Calculated properties

Task: estimate the DFT (r2SCAN) result for F substituting for O (site 3 of 3) in a sheet of SbAsO4 (1 in 16).
Answer: lattice parameter along the a axis 5.004 angstrom, unit-cell edge length b 6.949 angstrom, out-of-plane distance between the outermost atoms 3.434 angstrom, mean shortest interatomic distance from the doping site 1.912 angstrom and areal strain based on area per atom 2.596 %

Task: estimate the DFT (r2SCAN) result for Se substituting for N (site 3 of 4) in Sc5AlN6 (space group P2/m) (1 in 12).
Answer: lattice parameter along the a axis 5.511 angstrom, unit-cell edge length b 3.228 angstrom, cell length c 7.883 angstrom, mean dopant–neighbour distance over the 6 closest atoms 2.458 angstrom and relative change in mean atomic volume 6.545 %

Task: estimate the DFT (r2SCAN) result for C$_4$HfNb$_2$Ta (space group P4mm, #99).
Answer: lattice parameter along the a axis 3.194 angstrom and cell length c 9.018 angstrom

Task: estimate the DFT (PBE) result for Hf$_3$N$_6$Ti$_2$Zr (space group Pm, #6).
Answer: lattice parameter along the a axis 5.466 angstrom, unit-cell edge length b 3.161 angstrom and cell length c 7.729 angstrom

Task: estimate the r2SCAN+rVV10 result for ordered GeS$_{0.25}$Se$_{0.5}$Te$_{0.25}$ (space group Pm, #6).
Answer: lattice parameter along the a axis 4.585 angstrom, unit-cell edge length b 3.841 angstrom and cell length c 10.97 angstrom

Q: What does DFT (PBE) give for the point defect $\mathrm{As_{Te}}$ (next to 1 Cd and 3 Zn) in CdTe$_3$Zn$_2$ (space group P3m1, #156) (16.7% As-doped)?
A: The lattice parameter along the a axis is 4.394 angstrom, the cell length c is 10.88 angstrom, the mean dopant–neighbour distance over the 4 closest atoms is 2.585 angstrom and the relative change in mean atomic volume is -4.303 %.

Q: What does DFT (PBEsol) give for the point defect $\mathrm{Cs_{Ba}}$ in BaSn$_2$ (space group P$\bar{3}$m1, #164) (11.1% Cs-doped)?
A: The lattice parameter along the a axis is 4.688 angstrom, the cell length c is 5.483 angstrom and the mean dopant–neighbour distance over the 6 closest atoms is 3.534 angstrom.

Task: estimate the DFT (PBE) result for In3Sn2 (space group C2/m).
Answer: lattice parameter along the a axis 17.54 angstrom, unit-cell edge length b 4.694 angstrom, cell length c 3.416 angstrom, D$_{calc}$ 6.964 g cm⁻³, average nearest-neighbor distance 3.330 angstrom and angle between the a and c axes of the conventional cell 99.43 deg

Task: estimate the DFT (r2SCAN) result for the point defect $\mathrm{Sb_{Ge}}$ in ordered Sn$_{0.5}$Ge$_{0.5}$ (space group P6$_3$mc, #186) (substitution level 1/18).
Answer: lattice parameter along the a axis 4.346 angstrom, cell length c 7.149 angstrom, mean dopant–neighbour distance over the 4 closest atoms 2.850 angstrom and relative change in mean atomic volume 1.672 %

Task: estimate the DFT (r2SCAN) result for the point defect $\mathrm{O_{N}}$ (next to 6 Zr) in N$_5$NbZr$_4$ (space group C2/m, #12) (10% O-doped).
Answer: lattice parameter along the a axis 10.71 angstrom, unit-cell edge length b 3.223 angstrom, cell length c 7.904 angstrom, mean dopant–neighbour distance over the 6 closest atoms 2.387 angstrom and relative change in mean atomic volume 0.415 %

Task: estimate the DFT (r2SCAN) result for S substituting for P (next to 3 Mo, 1 Ta and 2 W) in TaWMo2P4 (space group Amm2) (12.5% S).
Answer: lattice parameter along the a axis 3.253 angstrom, unit-cell edge length b 6.428 angstrom, cell length c 11.30 angstrom, mean dopant–neighbour distance over the 6 closest atoms 2.472 angstrom and relative change in mean atomic volume -0.038 %

Task: estimate the DFT (LDA) result for the point defect $\mathrm{Sn_{Ga}}$ (next to 4 P) in ordered GaP$_{0.75}$As$_{0.25}$ (space group Pmm2, #25) (25% Sn-doped).
Answer: lattice parameter along the a axis 3.886 angstrom, unit-cell edge length b 8.027 angstrom, cell length c 5.614 angstrom, mean dopant–neighbour distance over the 4 closest atoms 2.586 angstrom and relative change in mean atomic volume 8.312 %

In experiments on YCo3B2 (P6/mmm), a = 5.033 Å (298 K).
Q: What does DFT (PBE) give for YCo3B2 (space group P6/mmm)?
A: The lattice parameter along the a axis is 5.007 angstrom and the cell length c is 3.004 angstrom.

Q: What does r2SCAN+D3(BJ) give for the point defect $\mathrm{Sb_{Te}}$ (next to 1 Hf and 2 Ti) in ordered Hf$_{0.5}$Ti$_{0.5}$SeTe (space group Pm, #6) (substitution level 1/8)?
A: The lattice parameter along the a axis is 6.472 angstrom, the unit-cell edge length b is 3.739 angstrom, the cell length c is 6.457 angstrom, the mean dopant–neighbour distance over the 3 closest atoms is 2.855 angstrom and the relative change in mean atomic volume is -0.708 %.

Task: estimate the DFT (PBEsol) result for Hf4N3 (space group R3m).
Answer: lattice parameter along the a axis 3.165 angstrom and cell length c 31.42 angstrom

Task: estimate the DFT (PBEsol) result for a substitutional vanadium impurity at the titanium site in tausonite (strontium titanium trioxide) (substitution level 1/8).
Answer: lattice parameter along the a axis 3.886 angstrom, mean dopant–neighbour distance over the 6 closest atoms 1.908 angstrom and relative change in mean atomic volume -0.736 %